ordered BeTe0.5Se0.5 (Cm) by GGA-PBE -> energy of mixing from BeSe and BeTe in the F-43m structure 27.88 meV/atom
Be6TeSe5 (Cm) by GGA-PBEsol (remark: doubtful: it includes the strain energy of another functional's geometry) -> energy of mixing from BeSe and BeTe in the F-43m structure 15.11 meV/atom